DFT (LDA) gives a two-dimensional crystal of InGeTe₃ (space group No. 162) (1-layer slab) an electron effective mass of 0.10 m_e.
HSE12 predicts that Cs₂NbSeCl₅ (space group No. 107) has an electron effective mass of 2.38 m_e.
DFT-r2SCAN gives ordered Cd₀.₆Hg₀.₄S₀.₆Se₀.₄ (space group No. 5) an electron effective mass of 0.07 m_e.
HISS+SOC predicts that copper indium telluride (space group No. 31) has an electron effective mass of 0.08 m_e. Measurements on CuInTe2 (I-42d) find an electron mass of 0.16 m_e (single crystal, density-of-states, from transport analysis, carrier concentration and mobility).